Calculated properties

Crystal & Symmetry & Theory & Result \\
\hline
CsTaBr6 & F-43m & r2SCAN+rVV10 & crystal density 4.45 g/cc; decomposition energy (negative if stable) 31 meV/atom; energy of cohesion 3.59 eV atom⁻¹ \\
tetragonal W11Pr4Ra9O48 & No. 81 & DFT (r2SCAN) & crystal density 7.31 g/cc; decomposition energy (negative if stable) 15 meV/atom \\
orthorhombic PtPdNiFe & No. 47 & DFT (r2SCAN) & crystal density 12.89 g/cc; decomposition energy (negative if stable) 21 meV/atom; energy of cohesion 4.99 eV atom⁻¹; DOS at the Fermi level 0.61 per eV per atom \\
SrCaFeNbO6 & F-43m & r2SCAN+U & crystal density 5.00 g/cc; decomposition energy (negative if stable) 58 meV/atom \\